Relaxed structures from a DFT study of the etch step (*Ge)(*GeH)2GeI + I(g) → (*GeH)2GeI2 + *Ge• (I• breaking the Ge-Ge back bond) on Ge(110), with one H on each top Ge atom

They can include metastable forms and reference structures, such as a clean host or a free molecule. Learned potentials proposed many of the starting structures, and made any amorphous part.

A slab (Ge60H23I), relaxed in r2SCAN+rVV10 with the first 24 atoms held:
84
Lattice="11.9997 0 0 0 11.3135 0 0 0 27.5" pbc="T T F"
H 2 0.518 6
H 6 0.518 6
H 10 0.518 6
H 0 3.724 6
H 4 3.724 6
H 8 3.724 6
H 2 6.175 6
H 6 6.175 6
H 10 6.175 6
H 0 9.381 6
H 4 9.381 6
H 8 9.381 6
Ge 2 1.414 7.253
Ge 6 1.414 7.253
Ge 10 1.414 7.253
Ge 0 2.828 7.253
Ge 4 2.828 7.253
Ge 8 2.828 7.253
Ge 2 7.071 7.253
Ge 6 7.071 7.253
Ge 10 7.071 7.253
Ge 0 8.485 7.253
Ge 4 8.485 7.253
Ge 8 8.485 7.253
Ge 0 4.242 9.233
Ge 4.001 4.242 9.233
Ge 7.998 4.242 9.233
Ge 2 5.656 9.232
Ge 6 5.658 9.235
Ge 9.999 5.656 9.232
Ge 0 9.905 9.23
Ge 4 9.899 9.235
Ge 8 9.899 9.235
Ge 2.002 11.312 9.232
Ge 6 11.311 9.236
Ge 9.997 11.312 9.232
Ge 2.003 1.408 11.226
Ge 6 1.408 11.238
Ge 9.997 1.408 11.226
Ge 0 2.817 11.217
Ge 4.001 2.826 11.224
Ge 7.999 2.827 11.224
Ge 1.996 7.078 11.217
Ge 6 7.076 11.227
Ge 10.003 7.078 11.217
Ge -0.001 8.496 11.221
Ge 4 8.491 11.232
Ge 8 8.491 11.231
Ge 2 0 13.225
Ge 10 0 13.225
Ge 0 4.227 13.205
Ge 3.995 4.263 13.199
Ge 8.005 4.263 13.198
Ge 1.985 5.654 13.197
Ge 6 5.671 13.223
Ge 10.015 5.654 13.197
Ge 0 9.898 13.225
Ge 3.99 9.886 13.244
Ge 8.01 9.886 13.243
Ge 6 11.288 13.238
Ge 6 1.512 15.144
Ge 2 1.429 15.197
Ge 10 1.429 15.198
Ge 0 2.814 15.189
Ge 3.971 2.851 15.181
Ge 8.029 2.85 15.179
Ge 1.988 7.058 15.176
Ge 6 7.086 15.211
Ge 10.01 7.058 15.176
Ge 3.98 8.442 15.207
Ge 8.02 8.444 15.208
Ge 0 8.454 15.188
H 0.002 3.719 16.435
H 4.002 3.73 16.443
H 7.999 3.73 16.441
H 1.973 6.15 16.421
H 6.001 6.169 16.448
H 10.023 6.15 16.42
H -0.001 9.343 16.445
H 2.016 0.543 16.455
H 9.985 0.543 16.455
H 3.925 9.323 16.463
H 8.075 9.325 16.463
I 6.003 0.256 17.391

A slab (Ge60H23I2, net moment 1 μB), relaxed in r2SCAN+rVV10 with the first 24 atoms held:
85
Lattice="11.9997 0 0 0 11.3135 0 0 0 27.5" pbc="T T F"
H 2 0.518 6
H 6 0.518 6
H 10 0.518 6
H 0 3.724 6
H 4 3.724 6
H 8 3.724 6
H 2 6.175 6
H 6 6.175 6
H 10 6.175 6
H 0 9.381 6
H 4 9.381 6
H 8 9.381 6
Ge 2 1.414 7.253
Ge 6 1.414 7.253
Ge 10 1.414 7.253
Ge 0 2.828 7.253
Ge 4 2.828 7.253
Ge 8 2.828 7.253
Ge 2 7.071 7.253
Ge 6 7.071 7.253
Ge 10 7.071 7.253
Ge 0 8.485 7.253
Ge 4 8.485 7.253
Ge 8 8.485 7.253
Ge 0 4.242 9.234
Ge 4.001 4.243 9.231
Ge 7.998 4.243 9.231
Ge 2 5.656 9.233
Ge 6 5.658 9.235
Ge 10 5.656 9.233
Ge 0 9.904 9.23
Ge 3.999 9.899 9.235
Ge 8 9.899 9.235
Ge 2.001 11.312 9.232
Ge 6 11.31 9.237
Ge 9.998 11.312 9.232
Ge 2.001 1.406 11.228
Ge 6 1.412 11.237
Ge 9.999 1.406 11.228
Ge 0 2.819 11.222
Ge 3.998 2.826 11.22
Ge 8.002 2.826 11.22
Ge 1.996 7.078 11.219
Ge 6 7.075 11.227
Ge 10.004 7.078 11.219
Ge 0 8.496 11.222
Ge 4 8.49 11.231
Ge 7.999 8.49 11.231
Ge 0 4.229 13.212
Ge 3.993 4.262 13.191
Ge 8.007 4.262 13.191
Ge 1.986 5.659 13.203
Ge 6 5.666 13.219
Ge 10.014 5.659 13.203
Ge 0 9.894 13.227
Ge 3.99 9.885 13.245
Ge 8.01 9.885 13.245
Ge 1.999 11.311 13.227
Ge 6 11.288 13.237
Ge 10.001 11.311 13.227
Ge 6 1.556 15.116
Ge 1.999 1.428 15.198
Ge 10.001 1.428 15.198
Ge 0 2.813 15.196
Ge 3.953 2.869 15.183
Ge 8.047 2.869 15.183
Ge 1.991 7.06 15.188
Ge 6 7.068 15.213
Ge 10.009 7.06 15.189
Ge 3.989 8.437 15.207
Ge 8.011 8.437 15.207
Ge 0 8.455 15.195
H 0 3.716 16.442
H 3.981 3.756 16.434
H 8.018 3.756 16.434
H 1.983 6.15 16.43
H 6 6.15 16.449
H 10.017 6.15 16.43
H 0 9.35 16.447
H 2.02 0.543 16.456
H 9.979 0.543 16.456
H 3.954 9.327 16.46
H 8.045 9.327 16.46
I 6 0.268 17.393
I 6.001 3.106 18.987

A slab (Ge60H23I2, net moment 1 μB), relaxed in r2SCAN+rVV10 with the first 24 atoms held:
85
Lattice="11.9997 0 0 0 11.3135 0 0 0 27.5" pbc="T T F"
H 2 0.518 6
H 6 0.518 6
H 10 0.518 6
H 0 3.724 6
H 4 3.724 6
H 8 3.724 6
H 2 6.175 6
H 6 6.175 6
H 10 6.175 6
H 0 9.381 6
H 4 9.381 6
H 8 9.381 6
Ge 2 1.414 7.253
Ge 6 1.414 7.253
Ge 10 1.414 7.253
Ge 0 2.828 7.253
Ge 4 2.828 7.253
Ge 8 2.828 7.253
Ge 2 7.071 7.253
Ge 6 7.071 7.253
Ge 10 7.071 7.253
Ge 0 8.485 7.253
Ge 4 8.485 7.253
Ge 8 8.485 7.253
Ge 6 -0.001 9.239
Ge 0 4.244 9.233
Ge 4.001 4.242 9.233
Ge 7.999 4.242 9.233
Ge 2.001 5.658 9.233
Ge 6 5.657 9.234
Ge 9.998 5.657 9.233
Ge 0 9.904 9.23
Ge 4 9.9 9.235
Ge 7.999 9.9 9.235
Ge 2.001 11.312 9.232
Ge 9.998 11.312 9.232
Ge 2.001 1.409 11.225
Ge 6 1.409 11.24
Ge 9.998 1.409 11.225
Ge 0 2.822 11.219
Ge 4 2.827 11.224
Ge 7.999 2.827 11.224
Ge 1.996 7.077 11.22
Ge 6 7.081 11.223
Ge 10.004 7.077 11.22
Ge 0 8.495 11.222
Ge 3.999 8.493 11.236
Ge 8 8.493 11.236
Ge 1.993 0.004 13.226
Ge 10.006 0.004 13.226
Ge 0 4.227 13.211
Ge 3.989 4.255 13.204
Ge 8.011 4.255 13.204
Ge 1.986 5.656 13.202
Ge 6 5.655 13.22
Ge 10.014 5.656 13.202
Ge 0 9.893 13.226
Ge 3.991 9.899 13.239
Ge 8.009 9.899 13.239
Ge 6 11.303 13.252
Ge 1.999 1.429 15.199
Ge 10.001 1.429 15.199
Ge 6 1.526 15.165
Ge 0 2.813 15.195
Ge 3.964 2.856 15.193
Ge 8.036 2.856 15.193
Ge 1.988 7.055 15.186
Ge 6 7.13 15.158
Ge 10.012 7.055 15.186
Ge 0 8.453 15.192
Ge 3.966 8.455 15.212
Ge 8.033 8.455 15.212
H 0 3.721 16.438
H 3.975 3.748 16.443
H 8.024 3.748 16.443
H 1.984 6.152 16.431
H 10.016 6.152 16.431
H 0 9.347 16.446
H 2.009 0.536 16.451
H 9.99 0.536 16.451
H 3.934 9.334 16.468
H 8.066 9.334 16.467
H 5.999 6.196 16.617
I 6 0.256 17.394
I 6.003 5.424 18.355

A slab (Ge60H23I2, net moment 1 μB), relaxed in r2SCAN+rVV10 with the first 24 atoms held:
85
Lattice="11.9997 0 0 0 11.3135 0 0 0 27.5" pbc="T T F"
H 2 0.518 6
H 6 0.518 6
H 10 0.518 6
H 0 3.724 6
H 4 3.724 6
H 8 3.724 6
H 2 6.175 6
H 6 6.175 6
H 10 6.175 6
H 0 9.381 6
H 4 9.381 6
H 8 9.381 6
Ge 2 1.414 7.253
Ge 6 1.414 7.253
Ge 10 1.414 7.253
Ge 0 2.828 7.253
Ge 4 2.828 7.253
Ge 8 2.828 7.253
Ge 2 7.071 7.253
Ge 6 7.071 7.253
Ge 10 7.071 7.253
Ge 0 8.485 7.253
Ge 4 8.485 7.253
Ge 8 8.485 7.253
Ge 0 4.24 9.236
Ge 4 4.243 9.235
Ge 8 4.243 9.235
Ge 2 5.658 9.233
Ge 6 5.656 9.232
Ge 10 5.658 9.233
Ge 0 9.904 9.23
Ge 3.999 9.897 9.238
Ge 8.001 9.897 9.238
Ge 2.003 11.311 9.233
Ge 6 11.303 9.23
Ge 9.997 11.311 9.233
Ge 2.006 1.405 11.228
Ge 6 1.395 11.239
Ge 9.993 1.405 11.228
Ge 0 2.808 11.217
Ge 4.008 2.816 11.22
Ge 7.992 2.816 11.22
Ge 1.991 7.077 11.223
Ge 6 7.079 11.219
Ge 10.008 7.077 11.223
Ge 0 8.503 11.228
Ge 4.002 8.491 11.236
Ge 7.998 8.491 11.236
Ge 0 4.205 13.21
Ge 4.01 4.258 13.187
Ge 7.989 4.258 13.187
Ge 1.984 5.636 13.192
Ge 10.016 5.636 13.192
Ge 6 5.68 13.215
Ge 0 9.915 13.227
Ge 2.018 11.307 13.225
Ge 9.981 11.307 13.225
Ge 6 0.009 13.26
Ge 4.012 9.894 13.257
Ge 7.988 9.894 13.257
Ge 2.024 1.408 15.207
Ge 9.976 1.408 15.207
Ge 0 2.781 15.195
Ge 1.977 7.047 15.165
Ge 10.023 7.047 15.165
Ge 6 7.078 15.21
Ge 3.971 8.421 15.2
Ge 8.029 8.421 15.2
Ge 0 8.456 15.171
Ge 3.83 3.047 15.295
Ge 8.17 3.048 15.295
Ge 6 2.494 16.324
H 3.334 4.116 16.29
H 8.666 4.116 16.29
H 0 3.691 16.437
H 6 6.141 16.432
H 1.941 6.168 16.427
H 10.059 6.168 16.427
H 0 9.33 16.439
H 2.046 0.526 16.467
H 9.954 0.526 16.467
H 3.886 9.272 16.474
H 8.114 9.272 16.474
I 6 0.047 17.055
I 6 3.783 18.544
